Calculated properties

Pt3Nb2(001) [Immm], film 21.2 angstroms in thickness by r2SCAN+SOC => density of states within about 0.2 eV of the Fermi level 0.853 states/eV per atom
GaCrAg2F8 [Cmmm] by HSE06 => largest spin moment on one atom 2.554 μB
Nb3B4(100) [Immm], film 7.8 angstroms in thickness by PBEsol => density of states within about 0.2 eV of the Fermi level 0.305 states/eV per atom
ReLi2I6 [P-31m] by r²SCAN (remark: not the ground state) => largest spin moment on one atom 2.502 μB